DFT results

crystal & system & theory & remark & volume of the Voronoi polyhedron around the Co solute [Å³] \\
\hline
Co occupying Ru sites at the coincidence-lattice interface of RuAl(110) against Si-terminated SiC(111) of the 3C polytype & solute at its lowest-energy site, one per 1.64 nm², with SiC strained 0.8% and -1.3% to fit a 13:20 surface-cell match at 16.1° rotation & r2SCAN meta-GGA & an idealized interface, with no sites tried inside the SiC & 13.9 \\